DFT results

1. CrS3Si [R-3, rhombohedral]: PBE net magnetic moment μ 0.0 Bohr magnetons per atom
2. ClSbTe [P3m1, trigonal]: r²SCAN+D4 net magnetic moment μ 0.0 Bohr magnetons per atom
3. Co3La2Zn14 [R-3m, rhombohedral]: r2SCAN net magnetic moment μ 0.0 Bohr magnetons per atom
4. NaGdIn2Br6 [C2]: r2SCAN net magnetic moment μ 0.7 Bohr magnetons per atom
5. As2Sr3Te2Th [R-3m, rhombohedral]: r²SCAN+rVV10 net magnetic moment μ 0.0 Bohr magnetons per atom
6. AlCl4FK2 [P4/mmm, tetragonal]: r²SCAN+rVV10 net magnetic moment μ 0.0 Bohr magnetons per atom
7. Br6Cs2KRh [P21/c, monoclinic]: PBE net magnetic moment μ 0.0 Bohr magnetons per atom
8. Cr3Ga2O8 [R-3m, rhombohedral]: r²SCAN+U net magnetic moment μ 0.6 Bohr magnetons per atom
9. CDy3Zn [Pm-3m, cubic]: r²SCAN+rVV10 (remark: 4f moments left out) net magnetic moment μ 0.2 Bohr magnetons per atom
10. Al2Pt2Rh [I4/mmm, tetragonal]: r2SCAN net magnetic moment μ 0.0 Bohr magnetons per atom
11. TlCaBr3 (thallium calcium bromide) [Cmcm, orthorhombic]: PBE net magnetic moment μ 0.0 Bohr magnetons per atom
12. MgAlAsSe [P3m1]: HSE06 net magnetic moment μ 0.0 Bohr magnetons per atom
13. Ca3Al2N4 [C2/c]: PBE net magnetic moment μ 0.0 Bohr magnetons per atom
14. Sc2(SO4)3 [R-3c]: r2SCAN net magnetic moment μ 0.0 Bohr magnetons per atom
15. petedunnite (CaO6Si2Zn): PBE net magnetic moment μ 0.0 Bohr magnetons per atom
16. FeIr6Mn3 [P4/mmm, tetragonal]: r2SCAN net magnetic moment μ 0.3 Bohr magnetons per atom
17. Fe4HfN5 [P3m1, trigonal]: r2SCAN net magnetic moment μ 0.0 Bohr magnetons per atom
18. Y3Cu4Ge4 [Immm]: r2SCAN net magnetic moment μ 0.0 Bohr magnetons per atom
19. F3FeFr [C2/c, monoclinic]: r²SCAN+U (remark: the magnetic order is undecided) net magnetic moment μ 0.8 Bohr magnetons per atom
20. ScRhGa5 [P4/mmm]: r2SCAN net magnetic moment μ 0.0 Bohr magnetons per atom
21. Fe4O7Rb2 [P-31m, trigonal]: r²SCAN+U net magnetic moment μ 0.0 Bohr magnetons per atom
22. CsMoF4 [P1]: r2SCAN net magnetic moment μ 0.0 Bohr magnetons per atom
23. F4Li3Rb [I-42m, tetragonal]: r²SCANh net magnetic moment μ 0.0 Bohr magnetons per atom
24. SrPt3Ge2 [P6/mmm]: r2SCAN net magnetic moment μ 0.0 Bohr magnetons per atom